First-principles data

a fit to the RPA's screening (on r²SCAN's bands) predicts that Bi2TeS2 (space group R3m) has a range-separation parameter μ of 1.19 Å⁻¹.
a fit to the RPA's screening (on r²SCAN's bands) predicts that sillimanite (Al2SiO5) (space group Pnma) has a range-separation parameter μ of 1.43 Å⁻¹.
a fit to the RPA's screening (on r²SCAN's bands) gives tetragonal Al2GeTe (space group I-42d) a range-separation parameter μ of 1.14 Å⁻¹.
a fit to the RPA's screening (on r²SCAN's bands) predicts that tetragonal AgIn5Te8 (space group P-42m) has a range-separation parameter μ of 1.12 Å⁻¹.
a fit to the RPA's screening (on r²SCAN's bands) gives orthorhombic K2MgTe2 (space group Ibam) a range-separation parameter μ of 1.08 Å⁻¹.
a fit to the RPA's screening (on r²SCAN's bands) predicts that delafossite NdCuO2 has a range-separation parameter μ of 1.28 Å⁻¹.
a fit to the RPA's screening (on r²SCAN's bands) gives orthorhombic InAl2N3 (space group Cmc21) a range-separation parameter μ of 1.38 Å⁻¹.
a fit to the RPA's screening (on r²SCAN's bands) gives rhombohedral Lu3AlO6 (space group R-3) a range-separation parameter μ of 1.46 Å⁻¹.
a fit to the RPA's screening (on r²SCAN's bands) predicts that CaSiTeO6 (space group P312) has a range-separation parameter μ of 1.46 Å⁻¹.
a fit to the RPA's screening (on r²SCAN's bands) predicts that rhombohedral perovskite lanthanum aluminium oxide has a range-separation parameter μ of 1.50 Å⁻¹.
a fit to the RPA's screening (on r²SCAN's bands) predicts that orthorhombic BaZnTe2O7 (space group Ama2) has a range-separation parameter μ of 1.38 Å⁻¹.
a fit to the RPA's screening (on r²SCAN's bands) gives triclinic BaGa2SiS6 (space group P1) a range-separation parameter μ of 1.27 Å⁻¹.